Simulation summary

MACE-MPA-0 (machine-learned potential) run on tetragonal AlGa2CuSr [I-4m2], (100) surface plane, film thickness 4.2 Å finished: specific surface energy = 0.82 J m-2
GGA-PBEsol run on Mn3Sn [P63/mmc], (0001) surface, 4.2 Å film finished: specific surface energy = 1.86 J m-2